(110)-oriented cubic NaTlGeF₆ surface [F4̄3m], 11.7 Å film by DFT (LDA) → electron affinity (EA) 2.78 eV
LiCl [P63mc], (11-20) surface, 13.7 Å film by DFT-PBE → ⟨d_NN⟩ 2.350 Å, separation of the film's two opposite outermost atomic planes 11.92 Å, separation of the closest pair of atoms 2.291 Å
Sn₃GeS₄Se₄, free-standing 2D crystal by PET-MAD-S 1.6 (machine-learned potential) (remark: doubtful: the cell and its end members may not have kept one structure) → mixing energy relative to isostructural SnSSe and GeSSe sheets 18.14 meV atom⁻¹
delafossite AgInO₂, neutral H at an interstitial site (Hᵢ), 28-atom cell, from the pure elements by PET-OMat-S (machine-learned potential) → defect formation enthalpy ΔH_f 0.33 eV
cubic Hg₄SeS₃ [P4̄3m] by hybrid DFT (HSE06) (remark: doubtful: it includes the strain energy of another functional's geometry) → alloy formation enthalpy from the F4̄3m parent compounds HgS and HgSe 6.357 meV atom⁻¹
rhombohedral SbScSeTe₂ [R3m], free-standing 2D crystal, 2 layers by DFT (LDA) (remark: doubtful) → ionization potential (IP) 3.58 eV
(112̄0)-oriented rhombohedral LiVOS surface [R3m], 5.9 Å film by DFT-PBEsol (remark: doubtful: the cells may differ in a second way, such as a distortion that only some of them made, so their differences needn't come from the stated change) → ionization potential (IP) 3.54 eV
rhombohedral TaS₂ [R3̄m] by PBE+D3(BJ) → density of states within about 0.2 eV of the Fermi energy 0.479 states/eV per atom, Fermi-surface average of v_F 5.385 10⁵ m/s
CrPS4 [C2/m], sheet, 1 layer by hybrid DFT (HSE06) → magnetic moment 0.50 μB/atom
trigonal Zn₃SSeTe [P3m1], under +0.75% of biaxial strain in the (0001) plane (on the ordered crystal's own axes) by HSE06@PBE → calculated width of the largest electronic gap close to E_F 1.134 eV, calculated HOMO-LUMO gap 1.134 eV
cubic CsK [Pm3̄m] by DFT-PBEsol → cell volume per atom 88.2 A^3/atom
(110)-oriented HP3-SiS₂ surface, 11.7 Å film by DFT (LDA) → ionization potential (IP) 6.89 eV
cubic Cd₃ZnSe₄ [P4̄3m], As-on-Se substitution (As_Se), 1 in 16 by DFT-PBEsol → ΔE_sub 1.98 eV
rhombohedral ZnIn₂S₄ by PBE+D3(BJ) → lattice parameter along the a axis 3.883 Å, cell length c 36.50 Å, theoretical density 4.423 g/cm^3, ⟨d_NN⟩ 2.445 Å, avg. interlayer spacing 12.17 Å [measured: a = 3.85, c = 37.06 Å (hexagonal cell), density = 4.38 g/cm³ ((III)a layered polytype)]
Al2BN3 [Cmc21], (100) surface, 4.5 Å film by DFT-PBE → ⟨d_NN⟩ 1.690 Å, separation of the film's two opposite outermost atomic planes 2.701 Å, separation of the closest pair of atoms 1.605 Å
(112̄0)-oriented rhombohedral AlBAsSb surface [R3m], 5.8 Å film by DFT-PBE → ⟨d_NN⟩ 2.214 Å, separation of the film's two opposite outermost atomic planes 4.508 Å, separation of the closest pair of atoms 2.031 Å